Calculated properties

monoclinic germanium phosphide, sheet, 1L; r2SCAN+D3(BJ); VBM depth below vacuum: 5.91 eV
WSeS (C2/m), sheet, 2 layers; r2SCAN+D3(BJ)-ATM; VBM depth below vacuum: 5.29 eV
HfTiO4 (I41md), (110) surface, 7.1 Å film; HSEsol; VBM depth below vacuum: 8.77 eV
HfGeN2O (Cc), (010) surface, 12.5 Å film; TPSS; VBM depth below vacuum: 4.52 eV
PtS2 (platinum disulfide), sheet; r²SCAN; VBM depth below vacuum: 6.66 eV
HgZnS2 (P3m1, trigonal), (11-20) face, 7.9 Å thin film; PBEsol+D3(BJ); VBM depth below vacuum: 5.93 eV
B1 sodium bromide, (110) face, 6.3 Å thin film; r²SCAN; VBM depth below vacuum: 6.05 eV
GaAlAs2 (Pmc2_1, orthorhombic), (010) face, 20.8 Å thin film; GGA-PBEsol; VBM depth below vacuum: 5.09 eV
InGaSSe (R3m, rhombohedral), sheet, layer count 2; PBE+D3(BJ); VBM depth below vacuum: 5.84 eV
alpha-quartz silica (P3_121, trigonal), (0001) face, 9.2 Å thin film; optB88-vdW; VBM depth below vacuum: 8.62 eV [lab value: SiO2 (amorphous): ionisation energy = 9.4 eV]
ZnSiN2 (zinc silicon nitride) (P3m1, trigonal), (11-20) face, 7.6 Å thin film; revPBE+D3(BJ); VBM depth below vacuum: 5.07 eV
Ga2AlSb3 (Imm2, orthorhombic), (010) face, 19.5 Å thin film; GGA-PBEsol; VBM depth below vacuum: 4.60 eV
lonsdaleite (carbon) (P6_3/mmc, hexagonal), (10-10) face, 17.4 Å film with H-terminated surfaces; GGA-PBE; VBM depth below vacuum: 2.86 eV
pyrite-type platinum diphosphide (Pa-3, cubic), (001) face, 5.7 Å thin film; r²SCAN; VBM depth below vacuum: 5.59 eV
MoSTe, sheet; SCAN (remark: doubtful); VBM depth below vacuum: 4.58 eV
Mg3Zn2O5 (C2/m, monoclinic), (100) face, 8.7 Å thin film; LDA; VBM depth below vacuum: 4.25 eV